1. OH-terminated amorphous SiO<sub>2</sub> (4.1 OH nm⁻²), band of the symmetric Si-C stretch of CH3 bonded to Si (one mode per cell) at the reacting site before the step O-H* + O-SiMe2(NMe2)* → (O)2SiMe2* + HNMe2 (earlier: SiMe2(NMe2)2 binds at O-H and loses NMe2 as HNMe2), supercell cross-section 1.5 nm²: rev-vdW-DF2 (remark: such values missed their lab check in r2SCAN+rVV10; one small patch, and a learned potential made the glass; less sure, as it couples to atoms that were held) vibrational frequency in the harmonic approximation 697 cm⁻¹